DFT results

## non-crystalline HfO$_{2}$ with 6.7 surface OH groups per square nanometer, HfCl4 adsorbed on a full inhibitor layer of 1,3-dimethylimidazol-2-ylidene (bound by IMe + H* → C5H9N2*; 0.8 per nm²), 1.19 nm² supercell
transition-state theory on HSE06-D3(BJ)//r2SCAN+rVV10 results
remark: not checked against measurements; one patch of a glass that a learned potential made; with estimated vibrations
molecular desorption activation energy from the local Arrhenius slope at 250 °C: 3.46 eV
log10(k$_{des}$/s⁻¹) for molecular desorption at 150 °C: -23.1
log10(k$_{des}$/s⁻¹) for molecular desorption at 250 °C: -15.2
log10(k$_{des}$/s⁻¹) for molecular desorption at 350 °C: -9.8

## α-cristobalite SiO2(101) with 4.9 single silanols per nm², methoxo(methyl)bis(methylcyclopentadienyl)hafnium adsorbed, 1.63 nm² cell
transition-state theory on r2SCAN+rVV10 results
remark: not checked against measurements
molecular desorption activation energy from the local Arrhenius slope at 250 °C: 1.03 eV
log10(A$_{des}$ / s⁻¹) for molecular desorption at 250 °C: 19.5
log10(k$_{des}$/s⁻¹) for molecular desorption at 150 °C: 7.3
log10(k$_{des}$/s⁻¹) for molecular desorption at 250 °C: 9.6
log10(k$_{des}$/s⁻¹) for molecular desorption at 350 °C: 11.2
log10(k$_{des}$/s⁻¹) for molecular desorption at 450 °C: 12.3

## clean Ru(0001), HfCl4 adsorbed on a full inhibitor layer of imidazole (bound by imidazole → C3H3N2* + ½ H2; 4.4 per nm²), 1.57 nm² supercell
transition-state theory on r2SCAN+rVV10 results
remark: not checked against measurements; with estimated vibrations
molecular desorption activation energy from the local Arrhenius slope at 250 °C: 1.51 eV
log10(A$_{des}$ / s⁻¹) for molecular desorption at 250 °C: 17.0
log10(k$_{des}$/s⁻¹) for molecular desorption at 150 °C: -1.0
log10(k$_{des}$/s⁻¹) for molecular desorption at 250 °C: 2.5
log10(k$_{des}$/s⁻¹) for molecular desorption at 350 °C: 4.8

## bare Cu(111), bis(ethylcyclopentadienyl)ruthenium adsorbed on a full inhibitor layer of imidazole (bound by imidazole → C3H3N2* + ½ H2; 6.1 per nm²), 1.48 nm² cell
transition-state theory on optB88-vdW//r2SCAN+rVV10 results
remark: not checked against measurements; with estimated vibrations
molecular desorption activation energy from the local Arrhenius slope at 250 °C: 0.73 eV
log10(k$_{des}$/s⁻¹) for molecular desorption at 150 °C: 9.5
log10(k$_{des}$/s⁻¹) for molecular desorption at 250 °C: 11.2
log10(k$_{des}$/s⁻¹) for molecular desorption at 350 °C: 12.3

## TiN(100) (clean surface), MoCl5 adsorbed on a full inhibitor layer of iodoethane (bound by EtI → C2H5* + I*; 1.7 per nm²), less one molecule per cell,, 1.78 nm² supercell
transition-state theory on r2SCAN+rVV10 results
remark: not checked against measurements; its electronic state is in doubt; the inhibitors move aside, over an unknown barrier; with estimated vibrations
molecular desorption activation energy from the local Arrhenius slope at 400 °C: 6.12 eV
log10(A$_{des}$ / s⁻¹) for molecular desorption at 400 °C: 19.3
log10(k$_{des}$/s⁻¹) for molecular desorption at 250 °C: -39.7
log10(k$_{des}$/s⁻¹) for molecular desorption at 400 °C: -26.5
log10(k$_{des}$/s⁻¹) for molecular desorption at 550 °C: -18.2

## bare W(110), methoxo(methyl)bis(methylcyclopentadienyl)hafnium adsorbed on a full inhibitor layer of aniline (bound by aniline → C6H6N* + ½ H2; 2.7 per nm²), less one molecule per cell,, 1.48 nm² cell
transition-state theory on r2SCAN+rVV10 results
remark: not checked against measurements; with estimated vibrations
molecular desorption activation energy from the local Arrhenius slope at 250 °C: 1.11 eV
log10(A$_{des}$ / s⁻¹) for molecular desorption at 250 °C: 18.8
log10(k$_{des}$/s⁻¹) for molecular desorption at 150 °C: 5.5
log10(k$_{des}$/s⁻¹) for molecular desorption at 250 °C: 8.0
log10(k$_{des}$/s⁻¹) for molecular desorption at 350 °C: 9.7

## bare Mo(110), Mo(CO)6 adsorbed on a full inhibitor layer of iodoethane (bound by EtI → C2H5* + I*; 2.6 per nm²), less one molecule per cell,, 1.54 nm² cell
transition-state theory on optB88-vdW//r2SCAN+rVV10 results
remark: not checked against measurements; it binds more strongly between the inhibitors; with estimated vibrations
molecular desorption activation energy from the local Arrhenius slope at 250 °C: 0.82 eV
log10(k$_{des}$/s⁻¹) for molecular desorption at 150 °C: 10.8
log10(k$_{des}$/s⁻¹) for molecular desorption at 250 °C: 12.7

## amorphous Si3N4 with 4.3 NH2 and 4.3 NH per nm², tetrakis(dimethylamido)hafnium adsorbed on a full inhibitor layer of 1,2-ethanedithiol (bound by ethanedithiol + NH2* → C2H5S2* + NH3; 3.4 per nm²), less one molecule per cell,, 1.16 nm² cell
transition-state theory on HSE06-D3(BJ)//r2SCAN+rVV10 results
remark: not checked against measurements; one patch of a glass that a learned potential made; the reference layer relaxed to a lower form; the slab has a lower form; with estimated vibrations
molecular desorption activation energy from the local Arrhenius slope at 250 °C: 0.95 eV
log10(k$_{des}$/s⁻¹) for molecular desorption at 150 °C: 9.0
log10(k$_{des}$/s⁻¹) for molecular desorption at 250 °C: 11.2
log10(k$_{des}$/s⁻¹) for molecular desorption at 350 °C: 12.7